Within r2SCAN meta-GGA, heavily thallium-doped silicon (Fd-3m, 3.12% of sites substituted, 1.5×10²¹ cm⁻³) (periodic array of neutral dopants, at the undoped r2SCAN lattice, no spin-orbit coupling) (remark: the same calculation in HSE06 missed its lab check; the mass is rough, as the band is strongly mixed) is found to have a hole Drude effective mass of 0.395 m₀ and a plasma energy E_p without background dielectric screening of 2.33 eV.
Within LAK on r²SCAN geometries, crystalline Si3Ge (P-4m2) with 2.5×10²⁰ cm⁻³ of In impurities at 2.08% Ge-site occupancy (ordered alloy, periodic array of neutral dopants, at the undoped r2SCAN lattice, no spin-orbit coupling) (remark: the same calculation in HSE06 missed its lab check) is found to have a hole Drude effective mass of 0.355 m₀ and a plasma energy E_p without background dielectric screening of 0.988 eV.
Within r2SCAN meta-GGA, 3C-SiC (F-43m) with B on 0.926% of the Si sites (4.5×10²⁰ cm⁻³) (periodic array of neutral dopants, at the undoped r2SCAN lattice, no spin-orbit coupling) (remark: the same calculation in HSE06 missed its lab check) is found to have a hole Drude effective mass of 0.705 m₀ and a plasma energy E_p without background dielectric screening of 0.936 eV.
Within r2SCAN meta-GGA, silicon (space group Fd-3m) substitutionally doped with thallium to 7.7×10²⁰ atoms/cm³ (1.56 atomic percent) (periodic array of neutral dopants, at the undoped r2SCAN lattice, no spin-orbit coupling) (remark: the same calculation in HSE06 missed its lab check; the mass is rough, as the band is strongly mixed) is found to have a hole Drude effective mass of 0.379 m₀ and a plasma energy E_p without background dielectric screening of 1.68 eV.
W-site-doped 2H-WSe2 (P63/mmc) with an atomic ratio Nb/(W + Nb) of 2% (3.2×10²⁰ cm⁻³) (bulk layered crystal, periodic array of neutral dopants, at the undoped r2SCAN+rVV10 lattice, no spin-orbit coupling) was studied in r²SCAN on r²SCAN+rVV10 geometries (remark: the same calculation in HSE06 missed its lab check; the sampled k-points may miss some valleys), where its hole Drude effective mass equals 0.882 m₀ and its plasma energy E_p without background dielectric screening equals 0.710 eV.
4H-SiC (P63mc) doped with 7.6×10²⁰ cm⁻³ Ga (1.56% of the Si sublattice) (periodic array of neutral dopants, site beside 4 C (hexagonal), at the undoped r2SCAN lattice, site symmetry 3m, no spin-orbit coupling) was studied in r2SCAN meta-GGA (remark: the same calculation in HSE06 missed its lab check; another form is close in energy, and other methods may prefer it), where its hole Drude effective mass equals 1.18 m₀ and its plasma energy E_p without background dielectric screening equals 0.939 eV.
Within TASK on r²SCAN+rVV10 geometries, S-site-doped 2H-WS2 (P63/mmc) with an atomic ratio N/(S + N) of 2.08% (7.7×10²⁰ cm⁻³) (bulk layered crystal, periodic array of neutral dopants, at the undoped r2SCAN+rVV10 lattice, no spin-orbit coupling) (remark: the same calculation in HSE06 missed its lab check; the mass is rough, as the band is strongly mixed) is found to have a hole Drude effective mass of 0.835 m₀ and a plasma energy E_p without background dielectric screening of 1.12 eV.
Mo-site-doped 2H-MoS2 (P63/mmc) with an atomic ratio V/(Mo + V) of 4.17% (7.7×10²⁰ cm⁻³) (bulk layered crystal, periodic array of neutral dopants, at the undoped r2SCAN+rVV10 lattice, no spin-orbit coupling) was studied in TASK on r²SCAN+rVV10 geometries (remark: the same calculation in HSE06 missed its lab check), where its hole Drude effective mass equals 0.863 m₀ and its plasma energy E_p without background dielectric screening equals 1.11 eV.
SiGe (F-43m) with B on 1.56% of the Si sites (3.7×10²⁰ cm⁻³) (ordered alloy, periodic array of neutral dopants, at the undoped r2SCAN lattice, no spin-orbit coupling) was studied in TASK on r²SCAN geometries (remark: the same calculation in HSE06 missed its lab check), where its hole Drude effective mass equals 0.273 m₀ and its plasma energy E_p without background dielectric screening equals 1.36 eV.
Within HSE06 on r²SCAN geometries, F-43m 3C-SiC with B impurities filling 3.7% of the Si sites (N_B = 1.8×10²¹ cm⁻³) (periodic array of neutral dopants, at the undoped r2SCAN lattice, no spin-orbit coupling) (remark: this method missed its lab check) is found to have a hole Drude effective mass of 0.675 m₀ and a plasma energy E_p without background dielectric screening of 1.91 eV.
Within r²SCAN on r²SCAN+rVV10 geometries, Mo-site-doped 2H-MoTe2 (P63/mmc) with an atomic ratio Nb/(Mo + Nb) of 3.12% (4.1×10²⁰ cm⁻³) (bulk layered crystal, periodic array of neutral dopants, at the undoped r2SCAN+rVV10 lattice, no spin-orbit coupling) (remark: the same calculation in HSE06 missed its lab check; the sampled k-points may miss some valleys) is found to have a hole Drude effective mass of 1.36 m₀ and a plasma energy E_p without background dielectric screening of 0.641 eV.
Within TASK on r²SCAN geometries, 3C-SiC (space group F-43m) with 0.926% of the Si atoms replaced by Al (4.5×10²⁰ cm⁻³) (periodic array of neutral dopants, at the undoped r2SCAN lattice, no spin-orbit coupling) (remark: the same calculation in HSE06 missed its lab check) is found to have a hole Drude effective mass of 0.690 m₀ and a plasma energy E_p without background dielectric screening of 0.946 eV.
Within HSE06 on r²SCAN geometries, SiGe (F-43m) with In replacing 3.7% of the Si atoms (8.7×10²⁰ cm⁻³) (ordered alloy, periodic array of neutral dopants, at the undoped r2SCAN lattice, no spin-orbit coupling) (remark: this method missed its lab check) is found to have a hole Drude effective mass of 0.333 m₀ and a plasma energy E_p without background dielectric screening of 1.90 eV.
crystalline Si3Ge (P-4m2) with 3.8×10²⁰ cm⁻³ of Al impurities at 3.12% Ge-site occupancy (ordered alloy, periodic array of neutral dopants, at the undoped r2SCAN lattice, no spin-orbit coupling) was studied in r2SCAN meta-GGA (remark: the same calculation in HSE06 missed its lab check), where its hole Drude effective mass equals 0.334 m₀ and its plasma energy E_p without background dielectric screening equals 1.25 eV.
Within HSE06 on r²SCAN geometries, SiGe (F-43m) with Ga on 3.7% of the Si sites (8.7×10²⁰ cm⁻³) (ordered alloy, periodic array of neutral dopants, at the undoped r2SCAN lattice, no spin-orbit coupling) (remark: this method missed its lab check) is found to have a hole Drude effective mass of 0.325 m₀ and a plasma energy E_p without background dielectric screening of 1.92 eV.
Within LAK on r²SCAN+rVV10 geometries, W-site-doped 2H-WS2 (P63/mmc) with an atomic ratio Nb/(W + Nb) of 2% (3.7×10²⁰ cm⁻³) (bulk layered crystal, periodic array of neutral dopants, at the undoped r2SCAN+rVV10 lattice, no spin-orbit coupling) (remark: the same calculation in HSE06 missed its lab check) is found to have a hole Drude effective mass of 0.703 m₀ and a plasma energy E_p without background dielectric screening of 0.850 eV.
S-site-doped 2H-WS2 (P63/mmc) with an atomic ratio P/(S + P) of 2.08% (7.7×10²⁰ cm⁻³) (bulk layered crystal, periodic array of neutral dopants, at the undoped r2SCAN+rVV10 lattice, no spin-orbit coupling) was studied in TASK on r²SCAN+rVV10 geometries (remark: the same calculation in HSE06 missed its lab check), where its hole Drude effective mass equals 0.790 m₀ and its plasma energy E_p without background dielectric screening equals 1.16 eV.
Within TASK on r²SCAN geometries, boron-doped 4H-SiC (P6_3mc) containing 1.3×10²¹ cm⁻³ of substitutional B_Si (2.78% of that sublattice) (periodic array of neutral dopants, site beside 4 C (hexagonal), at the undoped r2SCAN lattice, site symmetry 3m, no spin-orbit coupling) (remark: the same calculation in HSE06 missed its lab check; another form is close in energy, and other methods may prefer it) is found to have a hole Drude effective mass of 1.00 m₀ and a plasma energy E_p without background dielectric screening of 1.36 eV.
3C-SiC (F-43m) with B on 3.12% of the Si sites (1.5×10²¹ cm⁻³) (periodic array of neutral dopants, at the undoped r2SCAN lattice, no spin-orbit coupling) was studied in r2SCAN meta-GGA (remark: the same calculation in HSE06 missed its lab check), where its hole Drude effective mass equals 0.711 m₀ and its plasma energy E_p without background dielectric screening equals 1.71 eV.
SiGe (F-43m) with In replacing 0.926% of the Ge atoms (2.2×10²⁰ cm⁻³) (ordered alloy, periodic array of neutral dopants, at the undoped r2SCAN lattice, no spin-orbit coupling) was studied in TASK on r²SCAN geometries (remark: the same calculation in HSE06 missed its lab check), where its hole Drude effective mass equals 0.275 m₀ and its plasma energy E_p without background dielectric screening equals 1.04 eV.
Mo-site-doped 2H-MoTe2 (P63/mmc) with an atomic ratio Ta/(Mo + Ta) of 3.12% (4.1×10²⁰ cm⁻³) (bulk layered crystal, periodic array of neutral dopants, at the undoped r2SCAN+rVV10 lattice, no spin-orbit coupling) was studied in TASK on r²SCAN+rVV10 geometries (remark: the same calculation in HSE06 missed its lab check; the mass is rough, as the band is strongly mixed; the sampled k-points may miss some valleys), where its hole Drude effective mass equals 1.09 m₀ and its plasma energy E_p without background dielectric screening equals 0.717 eV.
Within TASK on r²SCAN geometries, boron-doped Si3Ge (P-4m2) with [B_Si] = 1.5×10²¹ cm⁻³ (4.17% of that sublattice) (ordered alloy, periodic array of neutral dopants, site beside 4 Si, at the undoped r2SCAN lattice, site symmetry -42m, no spin-orbit coupling) (remark: the same calculation in HSE06 missed its lab check; another form is close in energy, and other methods may prefer it) is found to have a hole Drude effective mass of 0.344 m₀ and a plasma energy E_p without background dielectric screening of 2.46 eV.
SiGe (F-43m) with In replacing 0.926% of the Si atoms (2.2×10²⁰ cm⁻³) (ordered alloy, periodic array of neutral dopants, at the undoped r2SCAN lattice, no spin-orbit coupling) was studied in LAK on r²SCAN geometries (remark: the same calculation in HSE06 missed its lab check), where its hole Drude effective mass equals 0.329 m₀ and its plasma energy E_p without background dielectric screening equals 0.954 eV.
Within LAK on r²SCAN geometries, crystalline Si3Ge (P-4m2) with 1.9×10²⁰ cm⁻³ of Al impurities at 1.56% Ge-site occupancy (ordered alloy, periodic array of neutral dopants, at the undoped r2SCAN lattice, no spin-orbit coupling) (remark: the same calculation in HSE06 missed its lab check) is found to have a hole Drude effective mass of 0.337 m₀ and a plasma energy E_p without background dielectric screening of 0.878 eV.